formula	symmetry	functional	magnetic moment per atom [Bohr magnetons per atom]
hexagonal S3 Ta1 Tl1	No. 186	r2SCAN+rVV10	0.00
orthorhombic C1 Cl14 Zr6	No. 64	r2SCAN+rVV10	0.00